{"formula": "H-terminated Si(110) (one H per surface Si atom)", "case": "one impact of a neutral 25 eV Ar atom, 0° incidence (along the normal), aimed 0.1 Å from the top Si atom, passing an H 1.2 Å above the top at 0.91 Å and an Si at the top at 0.10 Å, slab temperature 0 K", "xc": "r2SCAN molecular dynamics", "remark": "not checked against measurements; one trajectory, not a mean", "number of the slab's bonds left broken between the atoms that remain, after relaxing": 7, "N_new, new bonds in the slab between remaining atoms after relaxing": 8}
{"formula": "fluorinated monoclinic HfO2(-111), with 18.3 F per nm²", "case": "one impact of a neutral 50 eV Ar atom, incident along the normal, aimed at a point 0.1 Å from the middle of the widest gap between the top atoms, on a line that passes 1.73 Å from F 1.0 Å above the top and 1.85 Å from F 0.3 Å above the top, slab at 0 K", "xc": "r2SCAN molecular dynamics", "remark": "not checked against measurements; one trajectory, not a mean", "number of the slab's bonds left broken between the atoms that remain, after relaxing": 12, "N_new, new bonds in the slab between remaining atoms after relaxing": 7}